DFT results

compound	system	theory	remark	ΔH_rxn(298 K) [eV]
the reaction Mo(CH2CHCHCH2)3(g) + 3 CH3OH(g) → Mo(s) + 6 C2H4(g) + 3 HCHO(g)	-	ωB97M-V with measured sublimation enthalpies	this method missed its lab check	1.96
reaction Ru(dmbd)(CO)3(g) + 1/2 (CH3)3CNH2(g) → Ru(s) + 3/2 dmbd(g) + 3/2 CO2(g) + 1/2 HCN(g)	dmbd: 2,3-dimethylbutadiene	CCSD(T) with measured sublimation enthalpies	-	0.85